Computed values

PtVSi (P63/mmc), -0.75% biaxial strain in the (0001) plane by rSCAN → density of states within about 0.2 eV of the Fermi level 0.605 states/eV per atom, spin polarisation near the Fermi level 40.65 %, largest spin moment on one atom 2.013 μB
RbGaCuAs2 (P-4m2), at 4 GPa by DFT (LDA) (remark: doubtful) → density of states within about 0.2 eV of the Fermi level 0.195 states/eV per atom
Cr2VWMn4 (R-3m), +2.25% biaxial strain in the (0001) plane by DFT-PBEsol → density of states within about 0.2 eV of the Fermi level 1.385 states/eV per atom, energy relative to the unstrained cell 14.23 meV/atom, mean in-plane stress, positive in tension 8.806 GPa
Mn3Rh2Al3 (P-6m2) by DFT-r2SCAN → density of states within about 0.2 eV of the Fermi level 0.256 states/eV per atom, spin polarisation near the Fermi level 80.17 %, largest spin moment on one atom 3.873 μB
BaAl2SnO6 (P4/mmm), at 16 GPa by DFT-PBEsol (remark: doubtful) → density of states within about 0.2 eV of the Fermi level 0.088 states/eV per atom
NbMoAl6 (P4/mmm), at 16 GPa by DFT-r2SCAN → density of states within about 0.2 eV of the Fermi level 0.363 states/eV per atom
InTe (Fm-3m), -2% uniaxial strain along [001] by PBE+D3(BJ) → density of states within about 0.2 eV of the Fermi level 0.465 states/eV per atom, mean Fermi velocity 9.747 10⁵ m/s, uniaxial stress, positive in tension -1.991 GPa
LiVO2 (R-3m) by DFT-PBEsol → density of states within about 0.2 eV of the Fermi level 0.530 states/eV per atom, mean Fermi velocity 2.887 10⁵ m/s
Sr2Ga3Al5 (P2), -3.6% uniaxial strain along [001] by PBE+D3(BJ) → density of states within about 0.2 eV of the Fermi level 0.230 states/eV per atom
PtNiGe2 (Pmc2_1), +2.4% uniaxial strain along [010], other dimensions held by DFT-PBEsol → density of states within about 0.2 eV of the Fermi level 0.305 states/eV per atom, energy relative to the unstrained cell 5.358 meV/atom, uniaxial stress, positive in tension 4.889 GPa
MnTe (P6_3/mmc), at 1 GPa by DFT-PBE (remark: doubtful) → density of states within about 0.2 eV of the Fermi level 0.368 states/eV per atom
RuCoNiSi6 (P3m1) by vdW-DF → density of states within about 0.2 eV of the Fermi level 0.354 states/eV per atom